{"compound": "Cu Σ17(530) GB with interstitial S at site 1", "method": "PET-MAD (a learned potential)", "segregation energy per defect [eV]": -0.739, "specific grain-boundary energy [J m⁻²]": 0.589, "excess volume per unit area [Å]": 0.627}
{"compound": "C-doped Cu Σ11(332) grain boundary (interstitial site 1, 2-fold cell)", "method": "r2SCAN (on a learned potential's structure, mesh ang: 32)", "segregation energy per defect [eV]": -1.03}
{"compound": "Σ3 twist (110) grain boundary in Mo with S in hole 1 and its roomy atom taken out and its tight atom taken out, in a 2-fold cell", "method": "PET-MAD (a learned potential)", "segregation energy per defect [eV]": -1.30, "excess volume per unit area [Å]": 0.576}
{"compound": "a (10-12) grain boundary in Ru with S in hole 2", "method": "PET-MAD (a learned potential)", "segregation energy per defect [eV]": -0.841, "specific grain-boundary energy [J m⁻²]": -0.0458, "excess volume per unit area [Å]": 0.665}
{"compound": "a (11-22) grain boundary in Ru with C in hole 1", "method": "r²SCAN", "segregation energy per defect [eV]": -1.01, "specific grain-boundary energy [J m⁻²]": 0.1, "excess volume per unit area [Å]": 0.290}